DFT results

Within r2SCAN+rVV10, Cu<sub>2</sub>O<sub>2</sub>Zn (space group P2<sub>1</sub>2<sub>1</sub>2<sub>1</sub>) is found to have a density ρ of 5.99 g/cm^3, an energy above the convex hull of competing phases of 164 meV atom⁻¹ and a cohesive energy (E<sub>coh</sub>) of 3.95 eV atom⁻¹.

TeI2 (space group I41/amd) was studied in r2SCAN+rVV10, where its density ρ equals 4.77 g/cm^3, its energy above the convex hull of competing phases equals 197 meV atom⁻¹, its cohesive energy (E<sub>coh</sub>) equals 1.72 eV atom⁻¹ and its density of states at the Fermi level equals 0.48 per eV per atom.

CuSiO3 (space group Pnma) was studied in r2SCAN+U+rVV10, where its density ρ equals 4.54 g/cm^3 and its energy above the convex hull of competing phases equals 77 meV atom⁻¹.

Within DFT (r2SCAN), N<sub>5</sub>ScW<sub>2</sub> (space group Cm) is found to have a density ρ of 7.19 g/cm^3, an energy above the convex hull of competing phases of -13 meV atom⁻¹, a cohesive energy (E<sub>coh</sub>) of 6.40 eV atom⁻¹ and a density of states at the Fermi level of 0.02 per eV per atom.

Within r2SCAN+rVV10, Mn<sub>2</sub>S<sub>5</sub>SiZn (space group Pmn2<sub>1</sub>) is found to have a density ρ of 3.37 g/cm^3, an energy above the convex hull of competing phases of 54 meV atom⁻¹ and a cohesive energy (E<sub>coh</sub>) of 4.12 eV atom⁻¹.

HfN<sub>4</sub>Si<sub>2</sub> (space group P2<sub>1</sub>/c) was studied in DFT (r2SCAN), where its density ρ equals 6.22 g/cm^3, its energy above the convex hull of competing phases equals 75 meV atom⁻¹ and its cohesive energy (E<sub>coh</sub>) equals 6.38 eV atom⁻¹.

InN<sub>4</sub>NbW (space group P-1) was studied in DFT (r2SCAN), where its density ρ equals 7.97 g/cm^3, its energy above the convex hull of competing phases equals 100 meV atom⁻¹, its cohesive energy (E<sub>coh</sub>) equals 5.67 eV atom⁻¹ and its density of states at the Fermi level equals 0.05 per eV per atom.

Within DFT (r2SCAN), Ba<sub>2</sub>O<sub>3</sub> (space group P4/nmm) is found to have a density ρ of 5.79 g/cm^3, an energy above the convex hull of competing phases of 6 meV atom⁻¹ and a cohesive energy (E<sub>coh</sub>) of 4.87 eV atom⁻¹.

Te<sub>5</sub>Ti<sub>4</sub> (space group P2<sub>1</sub>/m) was studied in r2SCAN+rVV10, where its density ρ equals 6.34 g/cm^3, its energy above the convex hull of competing phases equals 10 meV atom⁻¹, its cohesive energy (E<sub>coh</sub>) equals 4.43 eV atom⁻¹ and its density of states at the Fermi level equals 0.45 per eV per atom.

Within DFT (r2SCAN), YZn4Ge2 (space group P-3m1) is found to have a density ρ of 6.04 g/cm^3, an energy above the convex hull of competing phases of 56 meV atom⁻¹, a cohesive energy (E<sub>coh</sub>) of 2.84 eV atom⁻¹ and a density of states at the Fermi level of 0.18 per eV per atom.

Within DFT (r2SCAN), BaMgMnN<sub>2</sub> (space group P4/nmm) is found to have a density ρ of 4.86 g/cm^3, an energy above the convex hull of competing phases of 136 meV atom⁻¹ and a cohesive energy (E<sub>coh</sub>) of 3.97 eV atom⁻¹.

Within DFT (r2SCAN), ordered Ba<sub>0.5</sub>Sr<sub>0.5</sub>Br<sub>2</sub> (space group P2<sub>1</sub>/m) is found to have a density ρ of 4.59 g/cm^3, an energy above the convex hull of competing phases of 9 meV atom⁻¹ and a cohesive energy (E<sub>coh</sub>) of 4.00 eV atom⁻¹.